Calculated properties

[r²SCAN] Zr2Ru5ZnSi2 in P4/mbm, #127: real dielectric function ε1(633 nm) = 10, imaginary part of the dielectric function at 633 nm = 24
[r2SCAN+rVV10] NaSmMgCl6 in P-31c, #163: cell volume per atom = 26 Å³/atom